Calculated properties

CsF₆KPd [F-43m, cubic] | PET-OMAD-S+D3(BJ) (machine-learned potential) | G_VRH: 8.00 GPa | aggregate Young's modulus Y (VRH): 21.10 GPa | elastic stiffness constant C11: 29.32 GPa | elastic stiffness constant C12: 14.41 GPa | elastic stiffness constant C44: 8.38 GPa
AgAuSn₃ [C2, monoclinic] | revPBE (remark: doubtful: it includes the strain energy of another functional's geometry) | formation energy per atom: 0.0 eV/atom